At the r²SCAN level, CaIr6Ge3Si in P-6m2 shows a lightness (L*) of 76, a CIELAB a* (+ red, − green) of 0.00, a CIE b* of 5 and a C*ab of 5. At the HSE06 level, RbCo(SO4)2 in C2/m shows a largest unsigned sphere-projected magnetic moment among cobalt sites of 3.16 Bohr magnetons. According to r²SCAN+rVV10 shifted to the HSE06 gap, KTlSiTe2S in C2/m has a static refractive index n(0) of 2.58, an optical permittivity ε_opt of 6.65, a real part of the complex refractive index at 589 nm of 2.94, a birefringence in the long-wavelength limit of 0.150, a birefringence value (Δn) at λ = 589 nm of 0.122 and an E_onset (direct absorption, α = 1/μm) of 2.25 eV. At the r²SCAN+rVV10 level, Cs2CeS2Br2 in I4/mmm shows an avg. Bader vol. (Cs) of 38.4 Å3, an avg. Bader vol. (Ce) of 18.6 Å3, an avg. Bader vol. (S) of 31.9 Å3 and an avg. Bader vol. (Br) of 43.8 Å3. According to r²SCAN, VNi12Zn3 in P4/mmm has an enthalpy of formation of -0.2 eV per atom. At the r²SCAN level, V5W6Mo in Immm shows an interband part of Im ε(ω) at a photon energy of 0.5 eV of 49, an interband part of Im ε(ω) at a photon energy of 0.75 eV of 34, an interband part of Im ε(ω) at a photon energy of 1 eV of 30, an interband part of Im ε(ω) at a photon energy of 1.25 eV of 30, an interband part of Im ε(ω) at a photon energy of 1.5 eV of 29 and an interband part of Im ε(ω) at a photon energy of 2 eV of 24. According to r²SCAN, SrRh4As2 in P42/mnm has a bulk modulus K of 162 GPa. At the r²SCAN+U level, AcCo4O8 in C2/m shows a conduction-band density-of-states effective mass of 6.6 m_0, a conduction-band effective DOS at room temperature of 4.2e+20 cm⁻³, a gap to the next-higher conduction band in the same spin channel of 0.28 eV, an effective mass (holes) of 2.5 m_0, a density-of-states mass md* for holes of 2.2 m_0 and a valence-band effective DOS at room temperature of 8.3e+19 cm⁻³. According to r²SCAN, Sr2SiSe2S2 in P21/m has a r2SCAN Eg w/o SOC of 2.74 eV. At the r²SCAN shifted to the HSE06 gap level, Gd3AlO6 in Cmc21 shows an E_onset (direct absorption, α = 1/μm) of 6.06 eV, a calculated optical absorption onset relative to Eg of 0.24 eV, an E_onset (direct absorption, α = 10/μm) of 6.39 eV, a coefficient of direct absorption for 589 nm light of 0.00 per μm and a limiting efficiency of a 0.5-micrometre-thick solar cell based on the direct absorption spectrum of 0.0 %. At the r²SCAN level, NaBi3O4Br2 in Amm2 shows a ΔE(VB1–VB2) of 0.30 eV. According to r²SCAN+rVV10, Sr4YTe5 in I4/m has a plasma frequency ωp of 2.41 eV, a r.m.s. Fermi speed of 5.11 ×10⁵ m/s, a product of resistivity and mean free path of 44.7 ×10⁻¹⁶ Ω m², a ħω_p,min of 2.26 eV, a largest principal plasma frequency of 2.68 eV and a ρλ along the most favorable axis of 37.5 ×10⁻¹⁶ Ω m².